Sr substituting for La in Ba2LaNbO6 (C2/m) (1/4 substitution) was studied in DFT (PBEsol), where its calculated widest gap near the Fermi level equals 3.131 eV and its calculated gap between filled and empty levels equals 0.000 eV. Within DFT (LDA), Cd5S3Se2 (Cm) is found to have a calculated widest gap near the Fermi level of 0.405 eV and a calculated gap between filled and empty levels of 0.405 eV. H substituting for O (next to 3 Mg and 3 Zn) in Mg3ZnO4 (R-3m) (1 in 16) was studied in HSEsol, where its calculated widest gap near the Fermi level equals 4.945 eV and its calculated gap between filled and empty levels equals 0.000 eV.